Simulation summary

Crystal; System; Functional; Remark; Difference in gas-referenced transition-state energy between the covered and clean surfaces (covered − clean) [eV]
reaction Ru(dmbd)(CO)3* → Ru(dmbd)(CO)2* + CO* on Ru(0001) precovered with 3.8 CO per nm²; 1.59 nm² cell, dmbd: 2,3-dimethylbutadiene; RPBE//rev-vdW-DF2; "the clean surface's value is doubtful; the top lies below the separated reactants or products"; 0.54